{"compound": "amorphous silicon strontium oxide (Sr/(Si+Sr) = 0.28)", "method": "r²SCAN", "remark": "a learned potential made the glass", "energy of formation [eV atom⁻¹]": -3.035}